DFT results

We ran HSE06+BSE on zinc tantalate [C2] (biaxially strained by +1.2% in the (001) plane) and found that its lowest direct exciton binding energy is 0.881 eV, its energy of the first bright exciton is 4.930 eV and its n at 589 nm including e–h interaction is 2.167.
We ran DFT (r2SCAN) on Zr2CrWTa4C8 [P-1] (+3% equibiaxial strain in (001), other strain components zero) and found that its electronic DOS in a window of about ±0.4 eV centered on the Fermi energy is 0.323 states/eV per atom, its spin polarization P close to the Fermi level is 0.56 %, its largest atomic spin magnetic moment is 2.534 Bohr magnetons, its strain energy E_s is 42.51 meV per atom and its average in-plane normal stress (+ tensile, − compressive) is 18.73 GPa.